HSE06 gives Y at the Ta position (site 1 of 2) in SrTa4O11 [#182] (1 in every 8 substituted) a theoretical widest gap near the Fermi level of 3.418 eV, a theoretical gap between filled and empty levels of 1.703 eV, a net spin moment of the cell of 2 μB and a largest spin moment on one atom of 0.750 μB.
HSE06 gives Ge at the Si position (site 6 of 6) in PdSi3P2 [#1] (1 in every 18 substituted) a theoretical widest gap near the Fermi level of 0.337 eV and a theoretical gap between filled and empty levels of 0.337 eV.